DFT results

Compound; Symmetry; Case; Method; Remark; Result; observed
zinc-blende ZnSe; F-43m; -; r²SCAN + Boltzmann transport (3- and 4-phonon and isotope scattering); only informally compared with measurements; "lattice thermal conductivity κ_L at 200 K 29.3 W/(m K); lattice thermal conductivity κ_L at 300 K 18.2 W/(m K); lattice thermal conductivity κ_L at 400 K 12.9 W/(m K); lattice thermal conductivity κ_L at 600 K 7.86 W/(m K)"; thermal conductivity 18 W/(m K) (300 K, CVD material)
3C-silicon carbide; -; Li dopant on a Si site, charge state 0, 3 unpaired spins, defect concentration 1e20 cm⁻³; r²SCAN + T-matrix and Boltzmann transport; "this method missed its lab check; leaves out scattering by the defect's spin or reorientation; may not be converged in the phonon mesh; the change in the bonds probably reaches beyond the atoms calculated"; "lattice thermal conductivity κ_L at 200 K 341 W/(m K); lattice thermal conductivity κ_L at 400 K 183 W/(m K); lattice thermal conductivity κ_L at 600 K 130 W/(m K)"; -
wurtzite aluminum nitride; -; interstitial H atom, charge state +1, free-carrier scattering neglected, defect concentration 1 × 10²⁰ cm⁻³, directionally averaged; PBEsol (partly with r²SCAN force constants) + T-matrix and Boltzmann transport; "the same calculation in r2SCAN missed its lab check on dopants that give free carriers; the defect's scattering is probably a little low; rough, as an atom is too loosely held to be harmonic"; "lattice thermal conductivity κ_L at 200 K 147 W/(m K); lattice thermal conductivity κ_L at 400 K 91.9 W/(m K); lattice thermal conductivity κ_L at 600 K 67.5 W/(m K)"; -
β-gallium oxide; -; interstitial F atom, charge state -1, free-carrier scattering neglected, defect concentration 1 × 10²⁰ cm⁻³, directionally averaged; PBEsol (partly with r²SCAN force constants) + T-matrix and Boltzmann transport; "the same calculation in r2SCAN missed its lab check on dopants that give free carriers; the defect's scattering is probably a little low"; "lattice thermal conductivity κ_L at 200 K 22.8 W/(m K); lattice thermal conductivity κ_L at 400 K 11.0 W/(m K); lattice thermal conductivity κ_L at 600 K 7.33 W/(m K)"; -
cubic carbon; Fd3̄m; substitutional Na atom, q = +1, S = 2/2, without phonon–carrier scattering, n_def = 1×10²⁰ cm⁻³; r²SCAN + T-matrix and Boltzmann transport; "this method missed its lab check on dopants that give free carriers; leaves out scattering by the defect's spin or reorientation; rough, as its spin state depends on the k-points"; "lattice thermal conductivity κ_L at 200 K 898 W/(m K); lattice thermal conductivity κ_L at 400 K 480 W/(m K); lattice thermal conductivity κ_L at 600 K 406 W/(m K)"; -
zincblende indium phosphide; -; H dopant on a P site, defect charge +2, H in a relaxed off-site position, scattering by free carriers excluded, 1e20 defects per cm³; r²SCAN + T-matrix and Boltzmann transport; "this method missed its lab check on dopants that give free carriers; the defect's scattering is probably a little low"; "lattice thermal conductivity κ_L at 200 K 20.2 W/(m K); lattice thermal conductivity κ_L at 400 K 12.4 W/(m K); lattice thermal conductivity κ_L at 600 K 9.09 W/(m K)"; -
alpha-Al2O3; R-3c; interstitial Fe, charge +2, no free-carrier scattering, 1e20 defects/cm³, averaged over directions; PBEsol (partly with r²SCAN force constants) + T-matrix and Boltzmann transport; "the same calculation in r2SCAN missed its lab check on dopants that give free carriers; the defect's scattering is probably a little low"; "lattice thermal conductivity κ_L at 200 K 48.5 W/(m K); lattice thermal conductivity κ_L at 400 K 21.2 W/(m K); lattice thermal conductivity κ_L at 600 K 14.2 W/(m K)"; -
zinc-blende GaP; F-43m; C on Ga's site, charge -1, C relaxed off the site, no free-carrier scattering, 1e20 defects/cm³; HSE06 (partly with r²SCAN force constants) + T-matrix and Boltzmann transport; "the same calculation in r2SCAN missed its lab check on dopants that give free carriers; the defect's scattering is probably a little low; from a small supercell, whose images affect the defect strongly"; "lattice thermal conductivity κ_L at 200 K 59.6 W/(m K); lattice thermal conductivity κ_L at 400 K 34.1 W/(m K); lattice thermal conductivity κ_L at 600 K 24.9 W/(m K)"; -